Task: estimate the DFT (r2SCAN) result for Ca₂GaSi (No. 38).
Answer: net moment 0.00 μB/atom

Task: estimate the DFT (r2SCAN) result for LuCu₂RhS₄ (No. 26).
Answer: net moment 0.00 μB/atom